r²SCAN+rVV10 predicts that VTeSe (C2/m, monoclinic) has an electron occupation of the 3d subshell per vanadium atom of 3.8, a DOS-weighted average of E − EF over occupied V 3d states of -2.10 eV, an electron occupation of the 5s subshell per tellurium atom of 1.9, a DOS-weighted average of E − EF over occupied Te 5s states of -11.09 eV, an electron occupation of the 5p subshell per tellurium atom of 4.3 and a DOS-weighted average of E − EF over occupied Te 5p states of -2.67 eV.

r2SCAN predicts that RhPd7Pt4 (P-3m1, trigonal) has a first-neighbor distance r(Rh–Pd) of 2.72 Å, a nearest-neighbour Pd–Pd distance of 2.75 Å and a nearest-neighbour Pt–Pt distance of 2.75 Å.

r2SCAN gives VNi6Pd (P4/mmm, tetragonal) (remark: metallic, and in good metals electrons carry most of the heat) a K/μ of 2.56, a longitudinal wave velocity of 5.92 km/s, a transverse wave speed cT of 3.00 km/s, a mean acoustic wave velocity of 3.36 km/s, a Debye temp. of 446 K and a theoretical minimum κL of 1.3 W/(m K).

r2SCAN gives TaCo3Zn2 (Cmmm, orthorhombic) a first-neighbor distance r(Co–Zn) of 2.49 Å and a first-neighbor distance r(Ta–Co) of 2.50 Å.

r²SCAN+rVV10 gives t-PtBi2 a L* of 83, an a* of -1, a CIELAB b* of 1 and a C* value in CIELAB color space of 1.

r2SCAN gives TlCuTcF6 (P312, trigonal) a Cu atomic magnetic moment μ(Cu) of 0.11 Bohr magnetons, a Tc atomic magnetic moment μ(Tc) of 1.68 Bohr magnetons and a F atomic magnetic moment μ(F) of 0.06 Bohr magnetons.

r²SCAN+rVV10 predicts that P2N7H12Br (P-1) has a shear modulus μ of 8.0 GPa, a Young's modulus E of 20.7 GPa, a Poisson's ratio of 0.29, a D_calc of 1.96 g/cm³, a bulk modulus (K) of 14.7 GPa and a universal elastic anisotropy index of 1.8.

r²SCAN+SOC predicts that LiGeCl3 (R3m, rhombohedral) has a spin splitting ΔEVB of 42 meV, a conduction-band spin splitting Δc of 0.00 meV and a conduction-band spin-splitting coefficient α of 0.10 eV Å.

r2SCAN predicts that Rb2InNpO6 (Fm-3m, cubic) has a first-neighbor distance r(Np–O) of 2.02 Å, a first-neighbor distance r(In–O) of 2.19 Å and a first-neighbor distance r(Rb–O) of 2.98 Å.

r2SCAN gives La2Pd3PtZn4 (P-4m2, tetragonal) an interband part of Im ε(ω) at a photon energy of 0.5 eV of 99, an interband part of Im ε(ω) at a photon energy of 0.75 eV of 55, an interband part of Im ε(ω) at a photon energy of 1 eV of 39, an interband part of Im ε(ω) at a photon energy of 1.25 eV of 26, an interband part of Im ε(ω) at a photon energy of 1.5 eV of 19 and an interband part of Im ε(ω) at a photon energy of 2 eV of 13.

r2SCAN gives Y3(SeO3)4F (P63, hexagonal) a valence-band separation Ev1 − Ev2 of 0.00 eV.

r2SCAN gives HfTiN (Cmmm) an interband part of Im ε(ω) at a photon energy of 3 eV of 12 and an interband part of Im ε(ω) at a photon energy of 5 eV of 6.7.

r2SCAN predicts that LaZnAl2 (Pnma, orthorhombic) has a R(450 nm) of 56 %, a R(550 nm) of 55 %, a R(633 nm) of 52 % and a R(650 nm) of 52 %.

r2SCAN predicts that BaIrF6 (R-3m, rhombohedral) has a D_calc of 6.25 g/cm³.

r²SCAN+U+rVV10 predicts that CsPbVI6 (P1, triclinic) has an E_f of -0.9 eV/atom.

r2SCAN gives MgZrNi2Sb2 (I-42d) a K/μ of 1.58, a longitudinal wave velocity of 5.42 km/s, a transverse wave speed cT of 3.17 km/s, a mean acoustic wave velocity of 3.52 km/s, a Debye temp. of 395 K and a theoretical minimum κL of 0.93 W/(m K).

r2SCAN predicts that NiRhGe2 (Pmn21) has a mean Bader charge on nickel atoms of -0.08 e, a mean Bader charge on rhodium atoms of -0.52 e and a mean Bader charge on germanium atoms of 0.30 e.

r2SCAN gives Cr12Al17 (I-43m, cubic) (remark: With all its spins parallel, the crystal lies 166 meV per spin above this order in r2SCAN, which is far less than in the model. So its spins don't follow the model, and none of these values can be relied on) a mean local plus induced spin moment per Cr atom of 2.79 Bohr magnetons.

r²SCAN+U gives MgMo2O2(PO4)2 (P-1, triclinic) a theoretical minimum direct band gap of 1.82 eV.

r2SCAN predicts that ScHfAl6 (P4/mmm, tetragonal) has an electron occupation of the 3d subshell per scandium atom of 2.2, a DOS-weighted average of E − EF over occupied Sc 3d states of -2.30 eV, an electron occupation of the 5d subshell per hafnium atom of 3.6, a DOS-weighted average of E − EF over occupied Hf 5d states of -2.92 eV, an electron occupation of the 3p subshell per aluminum atom of 2.1 and a DOS-weighted average of E − EF over occupied Al 3p states of -4.01 eV.

r2SCAN predicts that Li3GaN2 (Ia-3, cubic) has a Bader volume averaged over Li sites of 2.9 Å^3, a Bader volume averaged over Ga sites of 10.1 Å^3 and a Bader volume averaged over N sites of 17.9 Å^3.

r²SCAN+rVV10 predicts that RbTlGa2I4 (P2/m, monoclinic) has a [101]-direction electron mass of 0.23 m₀, an electron effective mass along b of 0.29 m₀ and a [10−1]-direction electron mass of 0.87 m₀.

r²SCAN+U predicts that CaEuFeSbO6 (Pm, monoclinic) has an electron occupation of the 5s subshell per antimony atom of 0.6, a DOS-weighted average of E − EF over occupied Sb 5s states of -9.95 eV, an electron occupation of the 5p subshell per antimony atom of 1.0, a DOS-weighted average of E − EF over occupied Sb 5p states of -6.68 eV, an electron occupation of the 2p subshell per oxygen atom of 5.1 and a DOS-weighted average of E − EF over occupied O 2p states of -4.28 eV.

HSE06 gives NdGdCu2O2S2 (P4mm) (remark: 4f levels left out) a theoretical band gap of 2.8 eV.